Computed values

r²SCAN run on CN₃Zr₄ in C2/m, no. 12 (remark: doubtful: it includes the strain energy of another functional's geometry) finished: formation energy from the elements = -1.65 eV per atom
PET-OMat-S (machine-learned potential) run on N₃NbTaV in P3m1, no. 156, neutral vanadium-site vacancy, 24-atom host supercell, chemical potentials taken from the elemental phases finished: E_form = 3.61 eV
GGA-PBE run on BaSr3Sc2Nb2O12 in P4mm (remark: doubtful) finished: me* = 0.44 m0
GGA-PBE run on HfTiC2 in R-3m, N substituting for C, 1 in 14 finished: DOS near EF (about ±0.4 eV) = 0.165 states/eV per atom